DFT results

## Te₂Se (P6₃mc, No. 186)
r2SCAN+rVV10 results
effective mass of electrons: 0.14 mₑ

## Ag4SiO4 (P42/n)
r2SCAN meta-GGA results
effective mass of electrons: 0.84 mₑ

## Sr₄Bi₂S (I4/mmm, No. 139)
r2SCAN+rVV10 results
effective mass of electrons: 0.12 mₑ

## BaSiB₂Se₆ (P1, No. 1)
r2SCAN meta-GGA results
effective mass of electrons: 0.61 mₑ

## Cs₂HfCl₄F₂ (C2/m, No. 12)
r2SCAN+rVV10 results
effective mass of electrons: 2.80 mₑ

## C₈H₁₈N₂NiP₂S₂ (P2₁/c, No. 14)
r2SCAN+rVV10 results
effective mass of electrons: 11.00 mₑ

## RbGaP₄O₁₂ (C2/m, No. 12)
r2SCAN meta-GGA results
effective mass of electrons: 0.60 mₑ

## Ba₂TmInSe₅ (Cmc2₁, No. 36)
r2SCAN+rVV10 results
effective mass of electrons: 0.27 mₑ